| formula | theory | remark | solute segregation energy from the preferred site in bulk gold (negative for binding) [eV] |
|---|---|---|---|
| diffusion of C along the Σ11 (113)[1-10] symmetric tilt GB in fcc Au | PBEsol | the same calculation in r2SCAN missed its lab check | -0.72 |